Q: What does DD-r²SCAN give for a vacancy of O next to interstitial H in monoclinic HfO2 [P21/c] (on the O site with 3 Hf neighbours at a mean 2.08 Å, net spin 1 μB at charge +2 and 0 μB at charge +1, in a metastable form at charge +1) (remark: one charge is never the lowest (negative U); the pair isn't bound at some charges)?
A: The (+2/+1) level relative to the valence band maximum is 4.50 eV and the (+2/+1) level's depth below the conduction band minimum is 2.08 eV.

Q: What does r²SCAN+rVV10 give for the reaction O-Si(SiCl3)Cl2* + H2O → O-Si(SiCl3)Cl(OH)* + HCl (co-reactant's ligand exchange; following O-H* + Si2Cl6 → O-Si(SiCl3)Cl2* + HCl; the grafted Si is bonded to one O and two OH of the surface; SiCl3 = trichlorosilyl) on hydroxylated α-Al2O3(0001), with 15.3 bridging OH per nm² (1.37 nm² cell)?
A: The post-step minus pre-step surface dipole moment per cell (outward positive, any released gas excluded) is 0.28 e Å.

Task: estimate the r2SCAN meta-GGA result for one oxygen atom introduced into the amorphous TiB2 structure (in one cell, at the highest saddle of the easiest endless path, with nearby atoms B 1.36, Ti 1.90, Ti 2.04, Ti 2.40 Å away) (remark: a learned potential made the glass).
Answer: O Bader charge -1.53 e, estimated partial volume per O atom 9.5 Å3 and greatest distance moved by a host atom (one of the boron atoms) 1.51 angstrom

Q: What does r²SCAN+rVV10//rev-vdW-DF2 give for the ZrCl4* + H* → ZrCl3* + HCl* step on Al-terminated ZrAl3(110) with the D0₂₃ structure (remark: the same calculation in rev-vdW-DF2 missed its lab check)?
A: The transition-state energy relative to the separately adsorbed reactants is 2.69 eV.

Task: estimate the RPBE//rev-vdW-DF2 result for Ir(hfac)(CO)2* → Ir(hfac)(CO)* + CO* on Ir(111) with 15.5 Zn atoms nm⁻² preadsorbed (1.61 nm² cell, hfac: hexafluoroacetylacetonate).
Answer: apparent activation barrier, referenced to the gas-phase reactant 2.58 eV

Task: estimate the PBEsol ΔSCF on HSE06 geometries result for a Si atom (bonded to 3 Si at 2.34 to 2.40 Å; 3.5 Å from the defect's centre; 7.6 Å into the Si from the interface) at a Si vacancy (charge -2; 7.7 Å into the Si from the interface) in a stack of SiO2 on (001) silicon under 1.5% in-plane biaxial compression (remark: atoms' shifts narrowly missed their lab check; one small model of the interface; the frozen core made Si's shifts 12% too large in test molecules).
Answer: Si 2p binding energy shift with respect to the average in the interior of defect-free silicon -0.89 eV, initial-state Si 2p CLS vs. the mean line of the defect-free Si interior -0.72 eV and final-state shift ΔE_FS(Si 2p) from the mean line inside defect-free Si -0.17 eV

Q: What does r2SCAN meta-GGA give for diffusion of the pair of substitutional W and a vacancy on Si sites in bulk C54 TiSi2 (remark: not checked against measurements)?
A: The E_mig is 0.97 eV.

Task: estimate the PBE0-D3(BJ)//ωB97X-D3(BJ) result for the gas-phase abstraction Ni(Me-amd)2 + H → Ni(CH3NC(CH3)NCH2)(Me-amd) + H2 (Me-amd: N,N'-dimethylacetamidinate) (remark: the same calculation in ωB97M-V missed its lab check on activation energies; spin-contaminated).
Answer: enthalpy of the doublet transition state relative to the separated reactants at 298 K -21.0 kJ/mol

Q: What does r²SCAN-D4//ωB97X-D3(BJ) (ωB97X-V for some structures) give for the gas-phase protolysis Ni(acac)2 + HCOOH → Ni(HCOO)(acac) + Hacac (Hacac: acetylacetone (enol), acac: acetylacetonate) (remark: the same calculation in ωB97M-V missed its lab check on activation energies; the saddle lies below the separated products; a ground state's spin is unsure)?
A: The enthalpy of activation at 298 K (triplet pathway, from separated reactants) is -6.7 kJ/mol.

Task: estimate the ωB97X-D3(BJ) result for the gas-phase insertion Pt(CH3)3Cp + SiCl2 → Pt(SiCl2CH3)(CH3)2Cp.
Answer: r(Pt–C) of the reacting bond in the first reactant 2.05 angstrom, MBO of the reacting Pt–C bond in reactant 1 0.94 and Pt Hirshfeld charge (first reactant) 0.49 e

Q: What does r²SCAN+rVV10 give for the band of the antisymmetric C-H stretch of CH3 bonded to C (2 modes per cell) at the reacting site after the step O-H* + SiMe3(OEt) → O-SiMe2(OEt)* + CH4 on OH-terminated α-cristobalite SiO2(101) with 4.9 single Si-OH groups per nm² (1.6 nm² cell) (remark: not checked against measurements; the product may have lower forms)?
A: The integrated IR absorption intensity per cell, polarised along the surface normal is 12 km/mol.

Task: estimate the HSE06 on r²SCAN geometries result for an O atom (bonded to 2 Ga and 1 Zn; 3.85 Å from the defect) at an O vacancy with one H 4.3 Å away (charge -1; as H on metal; the missing O was bonded to 2 In and 2 Zn; the metals nearest to the vacant site are In at 1.7 Å, Zn at 1.9 Å, Zn at 2.0 Å, Zn at 2.6 Å and Zn at 3.3 Å) in amorphous multicomponent oxide with In, Ga and Zn cations in a mole ratio of 1:1:2 (remark: such values missed their lab check; a learned potential made the glass; it may ionize in a larger cell; metals trap two of the electrons, and in HSE06 such forms are almost never as stable as charge +1; includes a lasting rearrangement of the glass).
Answer: ¹⁷O quadrupolar coupling constant C_Q -4.44 MHz

Q: What does RPBE//r²SCAN+rVV10 give for the removal of one surface atom as AsCl3(g) on initially bare GaAs(110), after adsorbing 8.9 Cl per nm² (1.35 nm² cell) (remark: not checked against measurements; a rebuilt layer, which a real surface needn't reach; an upper bound)?
A: The energy of removal at the most favourable site found, using surface ligands where any are needed is 1.64 eV.

Q: What does r²SCAN+rVV10 give for an F atom (in C5H3F6O2; bonded to C; one of 6 alike) of reacted hexafluoroacetylacetone (enol) (turned into C5H3F6O2 (with H from the slab, on Si)) on Si(110) surface with each outermost Si atom capped by one H atom (coverage 0.80 per nm²) (remark: other products may be lower)?
A: The d_F-C is 1.34 angstrom and the z − z(top heavy atom of the adsorbate-free surface) is 4.7 angstrom.

Q: What does r2SCAN meta-GGA give for TaC [Fm-3m] (in tension along [110], other stresses relaxed) (remark: past the first instability in r2SCAN)?
A: The minimum Ta–C distance at maximum stress among atoms that are neighbors in the unstrained crystal is 2.12 angstrom and the maximum Ta–C bond length at peak stress (bonds as defined in the unstrained crystal) is 2.61 angstrom.

Task: estimate the TASK on r²SCAN geometries result for Bi-doped β-Ga2O3 (C2/m, 8.33% of Ga sites substituted, 3.2×10²¹ cm⁻³) (periodic array of neutral dopants, site beside 6 O, at the undoped r2SCAN lattice, no spin-orbit coupling) (remark: not checked against measurements; the conduction band edge is ill-defined).
Answer: change in energy on doping of the lowest level arising from the conduction band edge splitting -3.059 eV, CB-edge spectral weight in the lowest split level 29 %, conduction band edge shift ΔE_c on doping (second-lowest split level) 0.622 eV and spectral weight carried by the second-lowest level arising from the conduction-band-edge splitting 65 %

Task: estimate the r²SCAN+rVV10//rev-vdW-DF2 result for solid Os(C14H15)(C5Me5) (C14H15 has SMILES Cc1c2c(c(C)[c-]3cccc13)CCC2) (molecular crystal, space group P-1, 2 formula units per primitive cell, hypothetical packing copied from the Ru analogue) (remark: the same calculation in rev-vdW-DF2 missed its lab check on differences between like compounds; melting and decomposition are ignored).
Answer: log10 vapour pressure (Pa) at 25 °C -6.6, log10 vapour pressure (Pa) at 125 °C -0.5, log10 vapour pressure (Pa) at 175 °C 1.5, log10 vapour pressure (Pa) at 225 °C 3.0 and T_sub at a vapor pressure of 1 Torr 468 K

Task: estimate the LAK on r²SCAN geometries result for an O atom (bonded to 1 In and 3 Ga; 2.41 Å from the defect) at interstitial H (charge -1; as H on metal; nearest metals Ga at 1.7 Å, In at 1.9 Å, Ga at 3.1 Å, Ga at 3.2 Å and In at 3.2 Å) in amorphous ternary oxide containing indium and gallium in a mole ratio of 1 to 2 (remark: such values missed their lab check; a learned potential made the glass; usually not the lowest form at this charge; includes a lasting rearrangement of the glass; the sign means little, as η is near 1).
Answer: ¹⁷O quadrupolar coupling constant C_Q 3.19 MHz

Q: What does r²SCAN on r²SCAN+rVV10 geometries give for a surface Ta atom (bonded to H and 5 N; 0.6 Å below the adsorbate-free surface's top heavy atom; one of 3 alike) beside intact adsorbed Si2H6 on TaN(100) (cubic, clean, distorted) (coverage 0.65 per nm²) (remark: the thin slab distorts; the surface is metastable, as it has a lower form; at best metastable, as a reacted form is lower)?
A: The Bader charge on Ta in the ground state is 1.80 e, the Q_Bader of Ta (final state, incl. core-hole charge) is 1.30 e and the spread of initial-state Ta 4f7/2 binding-energy shifts over like sites (maximum minus minimum) is 0.08 eV.

Q: What does r2SCAN meta-GGA give for a Ga atom (bonded to 5 O at 1.86 to 2.08 Å) (the higher in coupling of 2 such) in amorphous In-Ga oxide (In:Ga = 1:1) (defect-free, quenched sample 6) (remark: such values missed their lab check; a learned potential made the glass)?
A: The ⁷¹Ga NMR quadrupolar coupling parameter C_Q is 24.5 MHz and the EFG asymmetry parameter η is 0.09.

Task: estimate the rev-vdW-DF2 result for HfH(NH)F/HfN(100) with mixed Hf/N termination.
Answer: Hf-N bond length of the adsorbed species 1.99 angstrom and N-H bond length of the adsorbed species 1.02 angstrom

Task: estimate the harmonic transition-state theory on optB88-vdW//rev-vdW-DF2 result for the reaction PF3* → PF2* + F* on Ni/Si-terminated NiSi(010) (axes b < a < c) (remark: the same calculation in rev-vdW-DF2 missed its lab check on barriers).
Answer: log10 of the forward rate constant in s⁻¹ at 200 °C 7.7, log10 of the forward rate constant in s⁻¹ at 300 °C 8.5, log10 of the forward rate constant in s⁻¹ at 400 °C 9.1, log10 of the reverse rate constant in s⁻¹ at 300 °C, per site at unit coverages -0.7 and common logarithm of the reaction probability per molecule striking the surface from the gas at 300 °C -0.1

Task: estimate the LDA on r²SCAN+rVV10 geometries result for an m-Hf0.5Zr0.5O2 (001) slab in vacuum (P21/c, 6 cation layers) (Hf and Zr in alternate planes, 2×1 cell, bare, doped with 2 La for Hf and 1 O vacancy per 53 Å² cell, dopants in the outermost cation layer at the face with the lower vacuum level before doping) (remark: the same calculation in r2SCAN+rVV10 missed its lab check; includes a lasting rearrangement of the host).
Answer: segregation energy, E(La at site) − E(La at slab centre) -1.307 eV per La

Task: estimate the r²SCAN-D4//ωB97X-D3(BJ) result for the gas-phase dissociation Hf(OMe)4(NMe3) → Hf(OMe)4 + NMe3 (remark: not checked against measurements).
Answer: energy required to break the bond at T = 0 K 0.75 eV

Q: What does r2SCAN meta-GGA give for Si-site Au in Ni3Si [Pm-3m, no. 221]?
A: The Bader charge on Au is -0.53 e, the Au magnetic moment is 0.02 Bohr magnetons, the relaxation volume is 8.6 Å3 and the minimum Au-Ni distance is 2.54 angstrom.

Task: estimate the LAK on r²SCAN geometries result for an In atom (neighbours O at 2.03, 2.18, 2.19, 2.20, 2.23 and 2.28 Å; nearest metal Ga at 3.11 Å; 4.41 Å from the defect) at an O vacancy with one H 3.7 Å away (charge 0; as H on metal; the missing O was bonded to 2 In and 1 Ga; the metals nearest to the vacant site are In at 2.0 Å, Zn at 2.2 Å, Zn at 2.6 Å, Zn at 2.7 Å and Ga at 2.9 Å) in InGaZnO4 quenched into the amorphous state at 270 K ps⁻¹ (remark: not checked against measurements; a learned potential made the glass; it may ionize in a larger cell; the isotropic part lacks core polarization).
Answer: Fermi contact term for ¹¹⁵In 97.0 MHz, smallest-magnitude eigenvalue of the In-115 hyperfine matrix 94.0 MHz, middle eigenvalue of the In-115 hyperfine matrix (ordered by magnitude) 94.0 MHz and largest-magnitude principal value of the ¹¹⁵In hyperfine tensor 103 MHz

Q: What does r²SCAN+rVV10 give for Pca2₁ Hf0.5Zr0.5O2 with La on 6.25% and Ta on 6.25% of the cation sites ((001) film at 0% biaxial strain, one quasi-random Hf14Zr14La2Ta2O64 cell, lowest unconstrained path found for polarization reversal in 32 formula units) (remark: not checked against measurements; its saddle is one of uniform reversal)?
A: The ΔE_sw (switching barrier) is 31.4 meV per formula unit.

Q: What does HSE06 on r²SCAN geometries give for a Zn atom (bonded to 4 O at 1.93 to 2.09 Å) (the lower in coupling of 2 such) in amorphous ternary oxide containing gallium and zinc in a mole ratio of 1 to 2 (defect-free, quenched sample 7) (remark: such values missed their lab check; a learned potential made the glass)?
A: The C_Q (e²qQ/h) of ⁶⁷Zn is -17.5 MHz.

Q: What does DFT (PBEsol) give for perovskite (BaZrO3)_8 containing 1 Zr-site Zn and 2 Ba-site La (lowest arrangement found, stress-free, space group P1, pseudocubic axes a ≤ b ≤ c, single domain at 0 K and fixed strain) (remark: not checked against measurements; the cell is polar, so this may be a frozen ferroelectric's response)?
A: The large-signal ε_r (E ∥ b, ±1 MV/cm) is 47.1, the ΔP_b at 1 MV/cm (stiffer polarity) is 3.93 μC/cm², the ESD at 1 MV/cm along b (stiffer bias polarity) is 1.95 J/cm³, the field-induced polarization at 1 MV/cm along b in the softer sense is 4.23 μC/cm² and the dielectric energy density at 1 MV/cm applied in the more easily polarised sense of the b axis is 2.15 J/cm³.

Q: What does TASK give for an H interstitial defect near the HfO2–GaN(0001) interface (0.1 Å into the GaN from interface 2, the N face, (000-1), of GaN against HfO2, bonded to 1 N at charge +1, bonded to 3 Hf at charge -1) (remark: one site in one model; one charge is only metastable; the H stays a proton, with its electrons on the stack's own atoms; the same calculation in HSE06 missed its lab check)?
A: The +1/0 CTL relative to the GaN VBM is 3.42 eV.

Q: What does CCSD(T)//ωB97X-D3(BJ) give for the gas-phase ion-pair formation e⁻ + SnMe3(iPr) → SnMe3⁻ + iPr⁺ + e⁻ (remark: not checked against measurements)?
A: The thermochemical threshold at 0 K is 8.53 eV.

Task: estimate the RPBE result for an ordered alloy with Nb substituting for 1 of 16 Cu atoms in Cu [Fm-3m, no. 225] (neutral Cu15Nb cell of symmetry Im-3m).
Answer: lattice constant a_avg expressed for the parent unit cell 3.721 angstrom